{"formula": "amorphous silicon-nitrogen (64 at.% Si and 36 at.% N, ρ = 2.362 g/cm³)", "xc": "DFT (r2SCAN)", "remark": "a learned potential made the glass", "static dielectric constant": 10.9}
{"formula": "amorphous HfNbOx (Hf:Nb = 94:6)", "xc": "r2SCAN+rVV10", "remark": "a learned potential made the glass", "ρ [g/cc]": 9.279, "Young's modulus of elasticity [GPa]": 159, "mean cation coordination number": 6.56, "average bond length [angstrom]": 2.106, "formation energy [eV per atom]": -3.68}
{"formula": "amorphous As24Sb15Ge6Se55", "xc": "r2SCAN+D3", "remark": "a learned potential made the glass", "formation energy [eV per atom]": -0.0965}
{"formula": "amorphous Zr–Ni (57 at.% Zr and 43 at.% Ni)", "xc": "DFT (r2SCAN)", "remark": "a learned potential made the glass", "ρ [g/cc]": 7.343, "average coordination number Z": 12.2, "average bond length [angstrom]": 2.920, "formation energy [eV per atom]": -0.261}
{"formula": "amorphous Ge–As–Se (40 at.% Ge, 22 at.% As and 38 at.% Se)", "xc": "DFT (r2SCAN)", "remark": "a learned potential made the glass", "static dielectric constant": 19.8}
{"formula": "amorphous Si-B-O-N (cation ratio Si:B = 94:6, N/(N+O) = 0.16)", "xc": "r2SCAN with HSE06's shift", "remark": "a learned potential made the glass", "calculated optical band gap (Tauc) [eV]": 6.06, "n at 633 nm": 1.551}
{"formula": "amorphous La0.31Al0.07Te0.62Ox", "xc": "r2SCAN with HSE06's shift", "remark": "a learned potential made the glass", "calculated optical band gap (Tauc) [eV]": 3.74, "n at 633 nm": 2.038}
{"formula": "amorphous Hf65Al35 oxynitride with 40% N", "xc": "DFT (r2SCAN)", "remark": "a learned potential made the glass", "static dielectric constant": 18.8}
{"formula": "amorphous Ge–Sb–Se (11 at.% Ge, 13 at.% Sb and 76 at.% Se)", "xc": "r2SCAN with HSE06's shift", "remark": "a learned potential made the glass; this method failed a lab check: Tauc gap, between like materials", "calculated optical band gap (Tauc) [eV]": 1.47}
{"formula": "amorphous InGeOx (In:Ge = 92:8)", "xc": "r2SCAN+rVV10", "remark": "a learned potential made the glass", "ρ [g/cc]": 6.697, "Young's modulus of elasticity [GPa]": 99.6, "mean cation coordination number": 5.50, "average bond length [angstrom]": 2.142, "formation energy [eV per atom]": -1.78}
{"formula": "amorphous Hf28Zr27Si25Ta20 oxide", "xc": "r2SCAN+rVV10", "remark": "a learned potential made the glass", "ρ [g/cc]": 6.211, "Young's modulus of elasticity [GPa]": 101, "mean cation coordination number": 5.58, "average bond length [angstrom]": 1.994, "formation energy [eV per atom]": -3.34}
{"formula": "amorphous Mo65B35", "xc": "DFT (r2SCAN)", "remark": "a learned potential made the glass", "ρ [g/cc]": 8.828, "average coordination number Z": 11.7, "average bond length [angstrom]": 2.617, "formation energy [eV per atom]": -0.0622}
{"formula": "amorphous In0.65Zn0.18Ga0.11Si0.06Ox", "xc": "r2SCAN+rVV10", "remark": "a learned potential made the glass", "ρ [g/cc]": 6.354, "Young's modulus of elasticity [GPa]": 106, "mean cation coordination number": 5.27, "average bond length [angstrom]": 2.091, "formation energy [eV per atom]": -1.86}
{"formula": "amorphous B59Si41 oxynitride with 11% N", "xc": "DFT (r2SCAN)", "remark": "a learned potential made the glass", "static dielectric constant": 3.86}
{"formula": "amorphous Al58Si42 oxide", "xc": "DFT (r2SCAN)", "remark": "a learned potential made the glass", "static dielectric constant": 6.48}
{"formula": "amorphous Ge–Te–S (27 at.% Ge, 40 at.% Te and 33 at.% S)", "xc": "r2SCAN with HSE06's shift", "remark": "a learned potential made the glass; this method failed a lab check: Tauc gap, between like materials", "calculated optical band gap (Tauc) [eV]": 0.689}